First-principles data

Crystal; Method; κ_lat along the a axis at room temperature from the phonon Boltzmann equation in r2SCAN [W/mK]; Lattice contribution to the thermal conductivity along b at room temperature (Boltzmann transport, r2SCAN meta-GGA) [W/mK]; Lattice thermal conductivity along [001] at room temperature obtained by solving the BTE with r2SCAN force constants [W/mK]; Phonon mean free path at 50% cumulative lattice thermal conductivity at room temperature (BTE, r2SCAN) [nm]; r2SCAN-BTE orientationally averaged lattice thermal conductivity at room temperature in the isotopically pure limit [W/mK]; Four-phonon (4ph) share of scattering among the phonons responsible for heat transport at room temperature from the Peierls–Boltzmann equation in r2SCAN [%]
pyrochlore lutetium stannate; DFT (r2SCAN); 2.27; 2.27; 2.27; 12.4; 2.28; 18.1